DFT results

formula; symmetry; case; functional; remark; result
Ga2AlP2As; P3m1; Si substituting for Al, 1 in 4; DFT-PBEsol; doubtful; energy of substitution 1.47 eV
Mo4S3Te5; Pm; sheet, 1 layer; PBE+D3(BJ); -; formation energy per atom -0.39 eV/atom
Sb4SSe3I4; Pm; P dopant on a Se site (site 2 of 3), 1-in-6 replacement; SevenNet-l3i5+D3(BJ) (machine-learned potential); -; energy of substitution 0.87 eV
SbBiSeTe2; R3m; sheet, 3 layers; r²SCAN+D3(BJ); doubtful; ionization potential (IP) 4.80 eV
CsRbLu2Se4 (cesium rubidium lutetium selenide); C2/m; (010) facet, slab thickness = 4.2 Å; DFT-PBE; -; ionization potential (IP) 4.93 eV
InN; F-43m; (110) surface, 3.5 Å film; BLYP; -; ionization potential (IP) 5.15 eV
rock-salt TiN; Fm-3m; (110) surface, 8.9 Å film; WC; -; electronic DOS in a window of about ±0.2 eV centered on the Fermi energy 0.366 states/eV per atom
ordered Mg0.5Zn0.5O; -; (11-20) thin film, t_film ≈ 8 Å, surface ∥ parent {110}_cubic; HSE06@PBE; -; electron affinity 3.29 eV